Calculated properties

Within r2SCAN, Zr₅Rh₆In [Immm] is found to have an ωp of 3.17 eV, a Fermi-surface rms average of vF of 3.19 ×10⁵ m/s, a ρ·λ of 17.0 ×10⁻¹⁶ Ω m², a lowest free-carrier plasma energy of 2.49 eV, a highest plasma frequency ωp in any direction of 4.14 eV and a ρ0λ along the best axis of 10.9 ×10⁻¹⁶ Ω m².

Within r2SCAN, Sr₂Pd₃Ge₅ [Ibam] is found to have an ωp of 3.43 eV, a Fermi-surface rms average of vF of 4.98 ×10⁵ m/s, a ρ·λ of 22.3 ×10⁻¹⁶ Ω m², a lowest free-carrier plasma energy of 3.11 eV, a highest plasma frequency ωp in any direction of 3.73 eV and a ρ0λ along the best axis of 19.1 ×10⁻¹⁶ Ω m².

LaFe2Ga2B [P4/mmm] was studied in r2SCAN, where its ωp equals 1.89 eV, its Fermi-surface rms average of vF equals 2.57 ×10⁵ m/s, its ρ·λ equals 38.0 ×10⁻¹⁶ Ω m², its lowest free-carrier plasma energy equals 1.42 eV, its highest plasma frequency ωp in any direction equals 2.08 eV and its ρ0λ along the best axis equals 31.1 ×10⁻¹⁶ Ω m².

Ca₂Fe₆P₅ [I4/mmm] was studied in r2SCAN, where its ωp equals 1.65 eV, its Fermi-surface rms average of vF equals 2.23 ×10⁵ m/s, its ρ·λ equals 43.9 ×10⁻¹⁶ Ω m², its lowest free-carrier plasma energy equals 1.46 eV, its highest plasma frequency ωp in any direction equals 1.99 eV and its ρ0λ along the best axis equals 37.9 ×10⁻¹⁶ Ω m².

Ag₂Zn₃Al₃ [C2/m] was studied in r2SCAN, where its ωp equals 6.99 eV, its Fermi-surface rms average of vF equals 10.8 ×10⁵ m/s, its ρ·λ equals 11.6 ×10⁻¹⁶ Ω m², its lowest free-carrier plasma energy equals 4.86 eV, its highest plasma frequency ωp in any direction equals 8.23 eV and its ρ0λ along the best axis equals 8.71 ×10⁻¹⁶ Ω m².

Within r2SCAN+rVV10, Cs₄PaO₅ [I4] is found to have an ωp of 0.69 eV, a Fermi-surface rms average of vF of 0.78 ×10⁵ m/s, a ρ·λ of 89.5 ×10⁻¹⁶ Ω m², a lowest free-carrier plasma energy of 0.43 eV, a highest plasma frequency ωp in any direction of 0.79 eV and a ρ0λ along the best axis of 73.2 ×10⁻¹⁶ Ω m².

Lu₅Si₃C [P6₃/mcm] was studied in r2SCAN, where its ωp equals 2.35 eV, its Fermi-surface rms average of vF equals 2.66 ×10⁵ m/s, its ρ·λ equals 26.6 ×10⁻¹⁶ Ω m², its lowest free-carrier plasma energy equals 1.53 eV, its highest plasma frequency ωp in any direction equals 3.44 eV and its ρ0λ along the best axis equals 14.4 ×10⁻¹⁶ Ω m².

PuAu₂Si₂ [I4/mmm] was studied in r2SCAN, where its ωp equals 3.49 eV, its Fermi-surface rms average of vF equals 3.68 ×10⁵ m/s, its ρ·λ equals 17.6 ×10⁻¹⁶ Ω m², its lowest free-carrier plasma energy equals 2.65 eV, its highest plasma frequency ωp in any direction equals 3.84 eV and its ρ0λ along the best axis equals 15.6 ×10⁻¹⁶ Ω m².

Ni₃Bi₂S₂ [R3̄m] was studied in r2SCAN, where its ωp equals 4.78 eV, its Fermi-surface rms average of vF equals 6.17 ×10⁵ m/s, its ρ·λ equals 14.0 ×10⁻¹⁶ Ω m², its lowest free-carrier plasma energy equals 4.69 eV, its highest plasma frequency ωp in any direction equals 4.96 eV and its ρ0λ along the best axis equals 13.0 ×10⁻¹⁶ Ω m².

YRh₃Zn₂ [P6/mmm] was studied in r2SCAN, where its ωp equals 4.53 eV, its Fermi-surface rms average of vF equals 4.86 ×10⁵ m/s, its ρ·λ equals 12.5 ×10⁻¹⁶ Ω m², its lowest free-carrier plasma energy equals 3.73 eV, its highest plasma frequency ωp in any direction equals 5.81 eV and its ρ0λ along the best axis equals 8.54 ×10⁻¹⁶ Ω m².

Sc₅Hf₅Ge₆ [Amm2] was studied in r2SCAN, where its ωp equals 1.92 eV, its Fermi-surface rms average of vF equals 2.74 ×10⁵ m/s, its ρ·λ equals 38.2 ×10⁻¹⁶ Ω m², its lowest free-carrier plasma energy equals 1.81 eV, its highest plasma frequency ωp in any direction equals 2.08 eV and its ρ0λ along the best axis equals 36.3 ×10⁻¹⁶ Ω m².

Within r2SCAN, SrRhPtAl₅ [Imm2] is found to have an ωp of 4.83 eV, a Fermi-surface rms average of vF of 6.53 ×10⁵ m/s, a ρ·λ of 14.5 ×10⁻¹⁶ Ω m², a lowest free-carrier plasma energy of 3.95 eV, a highest plasma frequency ωp in any direction of 5.59 eV and a ρ0λ along the best axis of 11.2 ×10⁻¹⁶ Ω m².

Rh₂Si [Pnma] was studied in r2SCAN, where its ωp equals 3.10 eV, its Fermi-surface rms average of vF equals 2.52 ×10⁵ m/s, its ρ·λ equals 14.2 ×10⁻¹⁶ Ω m², its lowest free-carrier plasma energy equals 2.87 eV, its highest plasma frequency ωp in any direction equals 3.45 eV and its ρ0λ along the best axis equals 11.7 ×10⁻¹⁶ Ω m².

Ca₂Ru₂Ga₂C [C2/m] was studied in r2SCAN, where its ωp equals 3.18 eV, its Fermi-surface rms average of vF equals 3.49 ×10⁵ m/s, its ρ·λ equals 18.2 ×10⁻¹⁶ Ω m², its lowest free-carrier plasma energy equals 2.36 eV, its highest plasma frequency ωp in any direction equals 3.53 eV and its ρ0λ along the best axis equals 14.7 ×10⁻¹⁶ Ω m².

Within r2SCAN, ThCuAsO [P4/nmm] is found to have an ωp of 0.72 eV, a Fermi-surface rms average of vF of 3.32 ×10⁵ m/s, a ρ·λ of 341 ×10⁻¹⁶ Ω m², a lowest free-carrier plasma energy of 0.36 eV, a highest plasma frequency ωp in any direction of 0.85 eV and a ρ0λ along the best axis of 260 ×10⁻¹⁶ Ω m².

Within r2SCAN, NbRh₅Zn₄ [P4/mmm] is found to have an ωp of 4.22 eV, a Fermi-surface rms average of vF of 4.03 ×10⁵ m/s, a ρ·λ of 12.4 ×10⁻¹⁶ Ω m², a lowest free-carrier plasma energy of 3.50 eV, a highest plasma frequency ωp in any direction of 4.54 eV and a ρ0λ along the best axis of 10.5 ×10⁻¹⁶ Ω m².

Within r2SCAN, Pd4AgTe [P21/m] is found to have an ωp of 3.54 eV, a Fermi-surface rms average of vF of 4.19 ×10⁵ m/s, a ρ·λ of 17.6 ×10⁻¹⁶ Ω m², a lowest free-carrier plasma energy of 2.98 eV, a highest plasma frequency ωp in any direction of 3.84 eV and a ρ0λ along the best axis of 14.9 ×10⁻¹⁶ Ω m².

La₄OsRhCl₂ [P2/m] was studied in r2SCAN+rVV10, where its ωp equals 2.95 eV, its Fermi-surface rms average of vF equals 4.82 ×10⁵ m/s, its ρ·λ equals 28.7 ×10⁻¹⁶ Ω m², its lowest free-carrier plasma energy equals 1.09 eV, its highest plasma frequency ωp in any direction equals 3.58 eV and its ρ0λ along the best axis equals 19.5 ×10⁻¹⁶ Ω m².

Cu5Ga6 [Immm] was studied in r2SCAN, where its ωp equals 7.21 eV, its Fermi-surface rms average of vF equals 10.1 ×10⁵ m/s, its ρ·λ equals 10.2 ×10⁻¹⁶ Ω m², its lowest free-carrier plasma energy equals 6.44 eV, its highest plasma frequency ωp in any direction equals 8.06 eV and its ρ0λ along the best axis equals 8.46 ×10⁻¹⁶ Ω m².

Within r2SCAN, La2Pt4SnGe3 [P-4m2] is found to have an ωp of 4.52 eV, a Fermi-surface rms average of vF of 5.06 ×10⁵ m/s, a ρ·λ of 13.2 ×10⁻¹⁶ Ω m², a lowest free-carrier plasma energy of 2.90 eV, a highest plasma frequency ωp in any direction of 5.14 eV and a ρ0λ along the best axis of 10.4 ×10⁻¹⁶ Ω m².

UCuGa [P6₃/mmc] was studied in r2SCAN, where its ωp equals 2.65 eV, its Fermi-surface rms average of vF equals 2.35 ×10⁵ m/s, its ρ·λ equals 18.5 ×10⁻¹⁶ Ω m², its lowest free-carrier plasma energy equals 1.98 eV, its highest plasma frequency ωp in any direction equals 3.63 eV and its ρ0λ along the best axis equals 10.7 ×10⁻¹⁶ Ω m².

Within r2SCAN, CrCo₅Ga₄ [P4/mmm] is found to have an ωp of 3.29 eV, a Fermi-surface rms average of vF of 3.51 ×10⁵ m/s, a ρ·λ of 18.8 ×10⁻¹⁶ Ω m², a lowest free-carrier plasma energy of 2.47 eV, a highest plasma frequency ωp in any direction of 3.63 eV and a ρ0λ along the best axis of 15.8 ×10⁻¹⁶ Ω m².

DyPo [Fm3̄m] was studied in r2SCAN+rVV10, where its ωp equals 5.59 eV, its Fermi-surface rms average of vF equals 7.53 ×10⁵ m/s and its ρ·λ equals 12.6 ×10⁻¹⁶ Ω m².

V₃Fe₂Al₂ [R3̄m] was studied in r2SCAN, where its ωp equals 1.71 eV, its Fermi-surface rms average of vF equals 1.87 ×10⁵ m/s, its ρ·λ equals 34.2 ×10⁻¹⁶ Ω m², its lowest free-carrier plasma energy equals 0.87 eV, its highest plasma frequency ωp in any direction equals 2.01 eV and its ρ0λ along the best axis equals 25.2 ×10⁻¹⁶ Ω m².